DFT results

Ni5PtCu10 (space group Cmmm) was studied in MACE-MPA-0 (machine-learned potential) (remark: without LO-TO splitting), where its top zone-centre optical mode equals 245 cm-1.
CF<sub>4</sub> (space group Fdd2) was studied in rev-vdW-DF2 (remark: doubtful), where its length of lattice vector a equals 8.545 Å, its b lattice parameter equals 14.49 Å and its cell length c equals 4.224 Å.
Within DFT-PBEsol, BaMgSn2O6 (space group R3) (remark: doubtful: two programs disagree under PBEsol) is found to have a hole conductivity effective mass (directional harmonic mean) of 1.986 mₑ.
Within DFT-HSE06, RuIrNi3Al5 (space group P1) is found to have a mean density of states in a window of roughly ±0.4 eV centred on E<sub>F</sub> of 0.357 states/eV per atom.
BaCo<sub>2</sub>F<sub>6</sub> (space group P-31m) was studied in HSE12 (remark: doubtful: the run may have ended in a false, metastable or unconverged electronic or spin state), where its strong optical absorption onset E<sub>onset</sub> at 10 μm⁻¹ equals 7.268 eV, its reflectance at 589 nm equals 3.825 %, its refractive index n (λ = 589 nm) equals 1.486, its extinction coefficient k at 589 nm equals 0.000, its refractive index n (λ = 193 nm) equals 1.613 and its extinction coefficient k at 193 nm equals 0.007.
Within PET-OMat-S (machine-learned potential), scheelite LuNbO4 (space group I41/a) is found to have a V/N of 12.1 Å³ per atom.
Within DFT-PBEsol, YTi2N3 (space group I4/mmm) is found to have a mean density of states in a window of roughly ±0.2 eV centred on E<sub>F</sub> of 0.402 states/eV per atom.
Within GW (G0W0 from r²SCAN), Br<sub>8</sub>C<sub>10</sub>N<sub>2</sub> (space group P2<sub>1</sub>/c) is found to have a calculated direct gap E<sub>g</sub>,dir of 4.654 eV.